First-principles data

Calculations on a freestanding (010) thin film (t = 0.99 nm) of zirconium disilicide in Cmcm (6-atomic-layer slab, Si-terminated on both sides, unrelaxed spacing of 2.14 Å to the subsurface Zr layer) with RPBE on rescaled r2SCAN geometries (remark: this method missed its lab check on elements' work functions) yield a work function of 5.19 eV. With LAK on r2SCAN geometries, we obtain for an O atom (bonded to 1 Ga and 2 Zn; 3.84 Å from the defect) at interstitial H (charge +1; as a hydroxyl; nearest metals Zn at 2.4 Å, Ga at 2.4 Å, Ga at 2.5 Å, Zn at 2.6 Å and Ga at 2.7 Å) in non-crystalline Ga-Zn oxide of metal composition Ga:Zn = 2:1 (remark: such values missed their lab check; a learned potential made the glass) a quadrupole coupling C_Q of ¹⁷O of 4.58 MHz. Calculations on vacancy-mediated Zr diffusion in tantalum disilicide in P6_222 (substitutional on the Ta site, paired with a Ta vacancy, chemical potentials limited by the elemental phases or spontaneous vacancy formation, competing compounds neglected) with PBEsol on r2SCAN geometries (remark: the same calculation in r2SCAN missed its lab check; an upper bound; diffusion in real samples may be far faster) yield an activation energy of diffusion with equilibrium vacancies (Ta-rich) of 8.84 eV and an activation energy of diffusion with equilibrium vacancies (Si-rich) of 7.10 eV. Calculations on an O atom (bonded to 2 Ga and 1 Zn; 3.89 Å from the defect) at interstitial H (charge -1; as a hydroxyl; nearest metals Zn at 2.5 Å, Ga at 2.5 Å, Ga at 2.6 Å, Ga at 2.6 Å and Ga at 2.8 Å) in non-crystalline Ga-Zn oxide of metal composition Ga:Zn = 5:1 with r2SCAN (remark: not checked against measurements; a learned potential made the glass; metals trap two of the electrons; without the cell's charged background, about 0.2 eV higher per unit of positive charge; with the core hole its sign may differ) yield an initial-state O 1s binding-energy shift (relative to its element's mean in the defect-free film) of -0.06 eV and an initial-state O 1s binding-energy shift (relative to the same atom without the defect) of -0.09 eV. With PBEsol ΔSCF on r2SCAN+rVV10 geometries, we obtain for a surface Cu atom (bonded to H and 7 Cu, and to Si of the adsorbate; 0.1 Å above the adsorbate-free surface's top heavy atom; one of 2 alike) beside the adsorbed product of the step SiH2Cl2 → SiH2Cl* + Cl* on bare Cu(110) (coverage 0.93 per nm²) (remark: its lab check passed, but had no case like this; the product may have lower forms) a core-level Cu 2p3/2 binding energy (from the Fermi level, calibrated to one measured line) of 933.07 eV and a core-level Cu 2p3/2 binding-energy shift (relative to the substrate's own line) of 0.26 eV. With optB88-vdW//rev-vdW-DF2, we obtain for the dissociation of adsorbed IrCl(CO)3 into adsorbed IrCl(CO)2 and CO on the Al/Ir-terminated IrAl(110) surface bearing 3.9 C2H5 per nm² (A = 1.02 nm²) (remark: the same calculation in rev-vdW-DF2 missed its lab check on clean surfaces' barriers) an activation barrier from the adsorbed reactant of 0.32 eV and an energy of the transition state less that on the clean surface, both relative to the gas of 0.43 eV. Calculations on the Al–vacancy pair moving on the Pt sublattice in face-centered cubic platinum (path: the lowest for long-range travel) with RPBE (remark: the same calculation in PBEsol missed its lab check) yield a lowest principal value of the saddle's elastic dipole less the ground state's orientation average (positive if it expands the crystal) of 1.1 eV, a middle principal value of the saddle's elastic dipole less the ground state's orientation average (positive if it expands the crystal) of 2.0 eV and a highest principal value of the saddle's elastic dipole less the ground state's orientation average (positive if it expands the crystal) of 7.8 eV. With r2SCAN on HSE06 geometries, we obtain for S at the O position (SO) in m-zirconium oxide (charge -1, spin 1/2, on the O site with 3 Zr at a mean 2.09 Å, about C1 symmetry, nucleus: Zr with 7 O at 2.03 to 2.32 Å, 4.0 Å from the atom with the most spin) (remark: not checked against measurements; the sign means little, as η is near 1) a quadrupole coupling eQVzz/h of ⁹¹Zr of -27.3 MHz. Calculations on In_Ti in TiSi(210) (Si/Ti-terminated, site depth 5.1 Å) (b < c < a setting) with BEEF-vdW on rescaled rev-vdW-DF2 geometries (remark: the same calculation in rev-vdW-DF2 missed its lab check on pure metals) yield a substitution energy (In taken from gaseous InH3 minus 3/2 H2, Ti returned to solid Ti) of 2.14 eV. With optB88-vdW//rev-vdW-DF2, we obtain for the reaction CH3CH2CH2* → CH3CH2CH* + H* on Mo/Si-terminated tetragonal MoSi2(110) (remark: not checked against measurements) a reaction energy (each species adsorbed separately) of 0.05 eV. Calculations on gaseous AlMe2(OMe) (name: methoxodimethylaluminium) with binary-encounter-Bethe (BEB) theory on G0W0 levels//ωB97X-D3(BJ) (remark: not checked against measurements) yield a total electron-impact ionization cross section at 100 eV of 13.9 Å², a total electron-impact ionization cross section at 200 eV of 11.0 Å², a total electron-impact ionization cross section at 500 eV of 6.38 Å² and a total electron-impact ionization cross section at 1000 eV of 3.86 Å². With HSE06 ΔSCF on r2SCAN geometries, we obtain for the nearest metal to an H on metal at an O vacancy holding one H (charge -1; with two electrons trapped on metals) in non-crystalline In-Ga oxide of metal composition In:Ga = 2:1 (remark: not checked against measurements; a learned potential made the glass; without the cell's charged background, about 0.2 eV higher per unit of positive charge; most sites may ionize in a larger cell; some sites aren't minima in HSE06; some sites include a lasting rearrangement of the glass; most sites are probably less stable than at charge +1) a core-level Ga 2p binding-energy shift (relative to its element's mean in the defect-free film, mean over 15 sites where that is Ga) of -0.24 eV, a core-level Ga 2p binding-energy shift (relative to its element's mean in the defect-free film, lowest of 15 sites where that is Ga) of -0.64 eV, a core-level Ga 2p binding-energy shift (relative to its element's mean in the defect-free film, highest of 15 sites where that is Ga) of 0.51 eV, a core-level Ga 2p binding-energy shift (relative to its element's mean in the defect-free film, mean over the 5 sites where it's bonded to 3 O and 1 H) of -0.36 eV and a core-level Ga 2p binding-energy shift (relative to its element's mean in the defect-free film, mean over the 8 sites where it's bonded to 4 O and 1 H) of -0.13 eV.